DFT results

* Ni7Fe3Gd2(10-3) surface in P2/m: DFT (r2SCAN) γ_surf 2.02 J m-2
* Zr2BiBa4SbO12 in R3: DFT (r2SCAN) density ρ 6.80 g cm⁻³, E_compound − E_competing phases 14 meV per atom, E_coh 5.82 eV/atom
* Be2NiCo(111) surface in P4/mmm, without spin polarization: DFT (r2SCAN) γ_surf 2.96 J m-2
* ScTlTe2 in R-3m: hybrid DFT (HSE06) volume per atom 31.8 A^3/atom
* Zn2GeO4 in I-42d: DFT (r2SCAN) elastic shear modulus 40 GPa, Young modulus 108 GPa
* CaScHg2 in Fm-3m: DFT (r2SCAN) v_F (rms) 6.75 10⁵ m/s, ω_p,a 5.33 eV, Drude plasma frequency for E ∥ b 5.33 eV, Drude plasma frequency for E ∥ c 5.33 eV
* AuRa in Cmcm, wavelength: 633, thickness: 10: r2SCAN, from the optical spectrum intraband plasma frequency 4.27 eV
* W2ScC3 in P63/mmc: DFT (r2SCAN) K_0 305 GPa
* ilmenite TiFeO3 in R-3: DFT (r2SCAN) K_0 200 GPa [experiment: bulk modulus = 170 GPa (ilmenite, refined with K' = 8)]
* Al2HfSi in I4/mmm: DFT (r2SCAN) magnetic moment 0.00 Bohr magnetons per atom
* ScSbO3 in Pna21: DFT (r2SCAN) ΔE_f -2.52 eV/atom
* CrLaCaO4F3 in Cc: DFT (r2SCAN) magnetic moment 0.00 Bohr magnetons per atom
* V2TiO7 in C2: r2SCAN+U (remark: without LO-TO splitting) ω_max(Γ) 1061 1/cm
* Ca3LaY2Se2S3I2 in R3m: r2SCAN+rVV10 volume per atom 26.7 A^3/atom
* Mo2Si2P5 in R3m, spin-orbit: if heavy: anisotropic Eliashberg theory in r2SCAN superconducting transition temperature from anisotropic Eliashberg theory in r2SCAN, including any correction for spin-orbit coupling 0.0 K
* ZrPtO4 in Cmmm: DFT (r2SCAN) r2SCAN high-frequency relative permittivity 6.48
* Pt12FeO16 in Fm-3: r2SCAN+U ΔE_f -0.72 eV/atom
* PtCo2Rb2Te6 in P-31m, temperature: 300: DFT (r2SCAN) phonon thermal conductivity along the c axis at 300 K from r2SCAN Boltzmann transport calculations 0.66 W/(m K)
* SnTiCd2O6 in P21/c: HSEsol volume per atom 11.2 A^3/atom
* AgBiO2 in P21/m: DFT (r2SCAN) volume per atom 17.9 A^3/atom
* K2CsAsTe3 in P213, temperature: 300: Boltzmann equation in PET-MAD, on a structure that the potential relaxed and DFT didn't proportion of lattice thermal conductivity due to interband phonon tunnelling at 300 K (Boltzmann transport, machine-learned interatomic potential) 31.58 %, proportion of heat-carrying phonon scattering due to 4-phonon interactions at 300 K (Peierls-Boltzmann equation, machine-learning force field) 13.1 %, mean free path above which phonons carry half of the heat at 300 K (Boltzmann transport, machine-learned potential) 13.1 nm, κ_ph(300 K) along a from Boltzmann transport with a machine-learned force field 0.26 W/(m K), MLIP-based phonon thermal conductivity in the b direction at 300 K from Boltzmann transport theory 0.26 W/(m K), κ_L along c at 300 K (MLIP-BTE) 0.26 W/(m K)
* Ir3RhO8 in Cmmm, spin-orbit: if heavy: the bands' velocities (r2SCAN, with PBEsol's spin-orbit correction) Drude plasma frequency calculated with r2SCAN 2.61 eV
* ordered MoGe0.5Si0.5 in P-6m2: DFT (r2SCAN) volume per atom 15.3 A^3/atom
* PtCuO2 in Pmna: r2SCAN+U with the gap of HSE06, with independent particles k (film, λ = 248 nm) 0.89, film refractive index at 248 nm 2.97